| Formula | Symmetry | Case | Functional | Result | lab value |
|---|---|---|---|---|---|
| Co2SiO4 | Imma | - | r2SCAN+U | shear modulus 83 GPa; Young's modulus 218 GPa | Co2SiO4 (phase not stated): shear modulus = 62 GPa (300 K, isotropic average) |
| Be1 Re2 | I4/mcm | (112) surface plane | DFT (r2SCAN) | surface energy 3.77 J/m² | - |
| HfZrC | Imma | (110) surface | DFT (r2SCAN) | work function 3.60 eV | - |
| Bi1 Ir1 Th1 | F-43m | - | DFT (r2SCAN) | net moment 0.00 μB per atom | - |
| Bi1 Zr8 | I4/mmm | - | DFT (r2SCAN) | bulk modulus 91 GPa | - |
| Ge1 Y1 Zn1 | P63/mmc | (10-14) surface plane | DFT (r2SCAN) | surface energy 1.19 J/m² | - |
| Al2O3 | Cc | (010) surface | DFT (r2SCAN) | surface energy 0.64 J/m² | Al2O3 (phase not stated): mean surface energy = 0.905 J/m² (face) |
| Cu2 Mg1 Sn1 Te4 | I-4 | - | r2SCAN+rVV10 | volume 29.5 Å³ per atom | - |